{"compound": "α-cristobalite SiO2(101) with 4.9 single Si-OH groups per nm²", "system": "reaction O-H* + SbI3 → O-SbI2* + HI (first ligand exchange), 1.63 nm² surface cell", "method": "ωB97M-V//r2SCAN+rVV10", "remark": "r2SCAN+rVV10 missed its lab check on barriers; a higher saddle may lie on the way", "activation barrier relative to the adsorbed state [eV]": 1.13, "ETS relative to separated reactants [eV]": 0.31, "reverse barrier from the adsorbed products [eV]": 0.32, "max(Ej − Ei) over all states i and later states j of the reaction path, including the desorbed state [eV]": 1.16}
{"compound": "otherwise clean InAs(110)", "system": "reaction H2(g) + Cl* → H* + HCl(g) (exchange with a surface group; the molecule's H atom bonds to the surface group's Cl atom, and the rest of the molecule stays on the surface) at a surface In atom, a neighbouring As bears H, 1.57 nm² cell", "method": "rev-vdW-DF2//r2SCAN+rVV10", "remark": "not checked against measurements; a lower path may exist", "activation barrier relative to the adsorbed state [eV]": 1.60, "ETS relative to separated reactants [eV]": 1.52, "reverse barrier from the adsorbed products [eV]": 0.51}
{"compound": "hydroxylated α-Al2O3(0001) with 15.3 bridging OH per nm²", "system": "reaction O-H* + Ta(OEt)5 → O-Ta(OEt)4* + EtOH (first ligand exchange), 1.37 nm² supercell", "method": "rev-vdW-DF2//r2SCAN+rVV10", "remark": "r2SCAN+rVV10 missed its lab check on barriers; crowded by its periodic images", "energy barrier relative to the adsorbed reactants [eV]": 0.48, "TS energy relative to isolated reactants [eV]": -1.42, "reverse barrier from the adsorbed products [eV]": 0.52}
{"compound": "H-terminated Ge(100)-(2×1) with one H per dimer atom", "system": "reaction Ge-H* + MgCp2 → Ge-C5H5* + MgH(C5H5) (ligand's swap with surface hydrogen), 1.28 nm² surface cell", "method": "r2SCAN+rVV10", "remark": "not checked against measurements; no saddle was found", "activation barrier relative to the adsorbed state [eV]": 1.85, "max(Ej − Ei) over all states i and later states j of the reaction path, including the desorbed state [eV]": 1.85}
{"compound": "bare Si(100), with buckled dimers (p(2×2))", "system": "reaction MoO2Cl* → MoO2* + Cl* (further dissociation; following MoO2Cl2 → MoO2Cl* + Cl*; the grafted Mo is bonded to one Si of the surface), 1.18 nm² cell", "method": "RPBE//r2SCAN+rVV10", "remark": "not checked against measurements; a lower path may exist; a spin crossing wasn't calculated; its electronic state is in doubt; other bonds change too; the products lie above the transition state; the saddle covers only part of the step", "Ea, largest rise from a local minimum to a saddle point [eV]": 1.33}
{"compound": "dimerized Si0.5Ge0.5(100)-(2×1) with all dimer atoms singly capped by hydrogen", "system": "etch step (*Ge)2(*SiH)Ge• + CH3Cl(g) → (*Ge)2(*SiH)GeCl + CH3(g) (the dangling bond taking Cl from CH3Cl), 1.22 nm² surface cell", "method": "r2SCAN+rVV10", "remark": "this method missed its lab check on barriers; one random arrangement of the alloy; semilocal DFT tends to lower or remove radicals' barriers", "activation barrier relative to the adsorbed reactants [eV]": 0.46, "TS energy relative to isolated reactants [eV]": 0.21, "reverse barrier from the adsorbed products [eV]": 0.41, "max(E_later − E_earlier) over all pairs of states on the reaction pathway, desorption included [eV]": 0.46}
{"compound": "GaF3(01-12) surface at its five-coordinated site", "system": "ligand transfer F* + HBr → Br* + HF, which hands Br to a top Ga atom (originally bonded to 5 F), 2.01 nm² surface cell", "method": "r2SCAN+rVV10", "remark": "this method missed its lab check on barriers; a higher saddle may lie on the way; a lower path may exist; the saddle covers only a later part of the step", "activation barrier relative to the initial state [eV]": 0.82, "transition state energy with respect to the separated reactants [eV]": -0.39, "largest cumulative energy rise from any state to a later one on the reaction and desorption pathway [eV]": 1.44}
{"compound": "clean GaN(10-10)", "system": "reaction PH3(g) → PH2* + H* (dissociative adsorption; PH2 goes to the Ga atom and H to the N atom) at two top atoms that face each other across a trough (bare Ga and bare N), 1.32 nm² cell", "method": "HSE06-D3(BJ)//r2SCAN+rVV10", "remark": "r2SCAN+rVV10 missed its lab check on barriers", "activation barrier relative to the adsorbed state [eV]": 0.24, "ETS relative to separated reactants [eV]": -0.89, "reverse reaction barrier [eV]": 1.16}
{"compound": "(0001) surface of β-Si3N4 terminated by NH2 (6.0 nm⁻²) and NH (6.0 nm⁻²)", "system": "etch step (*N)SnF3 + HF(g) → *NH + SnF4(g) (HF breaking the last Sn-N back bond; once the site has reacted with 2 HF; Sn in place of the reacting Si atom; the site also has a dative bond to *NH; the site also has a dative bond to *NH2), 1.50 nm² surface cell", "method": "RPBE//r2SCAN+rVV10", "remark": "r2SCAN+rVV10 missed its lab check on barriers", "activation barrier relative to the adsorbed reactants [eV]": 1.37, "max(E_later − E_earlier) over all pairs of states on the reaction pathway, desorption included [eV]": 1.37}
{"compound": "(-111) surface of monoclinic HfO2, hydroxylated with 2.3 terminal and 2.3 bridging OH per nm²", "system": "reaction O-H* + BCl3 → O-BCl2* + HCl (first ligand exchange), 1.31 nm² supercell", "method": "RPBE//r2SCAN+rVV10", "remark": "r2SCAN+rVV10 missed its lab check on barriers; a higher saddle may lie on the way; other bonds change too; the saddle may be that of another motion", "Ea as the largest rise from a minimum to a saddle point [eV]": 0.54}
{"compound": "otherwise clean AlSb(110)", "system": "reaction H* + H* → H2(g) (recombinative desorption) at two top atoms that face each other across a trough (Al-H and Sb-H), 1.61 nm² cell", "method": "r2SCAN+rVV10", "remark": "this method missed its lab check on barriers", "energy barrier [eV]": 0.63, "reverse barrier from the adsorbed products [eV]": 0.99}
{"compound": "MgF2(110)", "system": "ligand transfer F* + AlCl2(CH3) → Cl* + AlFCl(CH3), which hands Cl to a top Mg atom (originally bonded to 5 F), 1.58 nm² surface cell", "method": "r2SCAN+rVV10", "remark": "this method missed its lab check on barriers; no saddle was found; the ligand ends on another atom", "activation barrier relative to the adsorbed state [eV]": 2.45}
{"compound": "bare InP(110)", "system": "reaction In(CH3)3(g) → In(CH3)2* + CH3* (dissociative adsorption; In(CH3)2 goes to the P atom and CH3 to the In atom) at two top atoms that face each other across a trough (bare In and bare P), 1.47 nm² supercell", "method": "rev-vdW-DF2//r2SCAN+rVV10", "remark": "r2SCAN+rVV10 missed its lab check on barriers; a barrierless path may exist; a higher saddle may lie on the way; a lower path may exist; the saddle covers only a later part of the step; the saddle may be that of another motion", "Ea from the initial state of the path [eV]": 0.12, "TS energy relative to isolated reactants [eV]": -1.14}
{"compound": "otherwise H-passivated Ge(001)-2×1 surface", "system": "reaction F* + H* → HF(g) (recombinative desorption) at the two atoms of one dimer (Ge-F and Sn-H), 2.56 nm² surface cell", "method": "HSE06-D3(BJ)//r2SCAN+rVV10 with a ωB97M-V cluster correction", "remark": "r2SCAN+rVV10 missed its lab check on barriers", "energy barrier [eV]": 1.93, "reverse barrier from the adsorbed products [eV]": 0.76}
{"compound": "otherwise hydrogen-covered (000-1) face of 4H-SiC with bilayer steps", "system": "reaction H(g) + F* → HF(g) (abstraction by a radical) at a surface Si atom at a step's edge, H on an adjacent Si, 2.62 nm² surface cell", "method": "r2SCAN+rVV10", "remark": "this method missed its lab check on barriers", "activation barrier relative to the adsorbed state [eV]": 1.56, "ETS relative to separated reactants [eV]": 1.48, "reverse barrier from the adsorbed products [eV]": 1.18, "max(Ej − Ei) over all states i and later states j of the reaction path, including the desorbed state [eV]": 1.56}
{"compound": "otherwise clean (110)-oriented GaAs surface", "system": "reaction C(CH3)3* → H* + CH2C(CH3)2(g) (β-hydride elimination; the group's β H atom goes to the Ga atom that bore the alkyl) at two bonded surface atoms (Ga-C(CH3)3 and bare As), 1.35 nm² surface cell", "method": "HSE06-D3(BJ)//r2SCAN+rVV10", "remark": "not checked against measurements; a higher saddle may lie on the way; a lower path may exist; the saddle covers only a later part of the step; the surface rearranged as it relaxed", "energy barrier [eV]": 1.43}
{"compound": "β-ZrF4(-111) slab", "system": "ligand transfer F* + BBr3 → Br* + BFBr2, which hands Br to a top Zr atom (originally bonded to 6 F), 1.80 nm² surface cell", "method": "HSE06-D3(BJ)//r2SCAN+rVV10", "remark": "r2SCAN+rVV10 missed its lab check on barriers", "activation barrier relative to the adsorbed state [eV]": 0.54, "transition state energy with respect to the separated reactants [eV]": -0.09, "reverse barrier from the adsorbed products [eV]": 0.88, "largest cumulative energy rise from any state to a later one on the reaction and desorption pathway [eV]": 0.54}